Calculated properties

Formula, Symmetry, Theory, Result
Al4 As6 Ga3 Sb1, Imm2, PET-MAD-S 1.6 (machine-learned potential), shear modulus (Hill average) 38.37 GPa; Young's modulus (Hill average) 95.97 GPa; Poisson's ratio (Hill average) 0.251; Vickers hardness (empirical estimate) 5.794 GPa; longitudinal speed of sound in a polycrystal 5.095 km/s; transverse speed of sound in a polycrystal 2.939 km/s
ZrTa7 intermetallic, P4/mmm, MACE-MPA-0 (machine-learned potential), shear modulus (Hill average) 26.77 GPa; Young's modulus (Hill average) 76.25 GPa; elastic constant C11 215.6 GPa; elastic constant C12 149.5 GPa; elastic constant C13 150.9 GPa; elastic constant C33 184.1 GPa
Rb3MnCl5, I4/mcm, GGA-PBEsol, shear modulus (Hill average) 7.91 GPa; Young's modulus (Hill average) 20.00 GPa; elastic constant C11 20.45 GPa; elastic constant C12 8.36 GPa; elastic constant C13 11.84 GPa; elastic constant C33 23.58 GPa
Al1 Hf1 In1 Mg1 O6, R3, MACE-MPA-0 (machine-learned potential), shear modulus (Hill average) 79.12 GPa; Young's modulus (Hill average) 205.2 GPa; elastic constant C11 303.7 GPa; elastic constant C12 130.3 GPa; elastic constant C13 96.98 GPa; elastic constant C33 264.6 GPa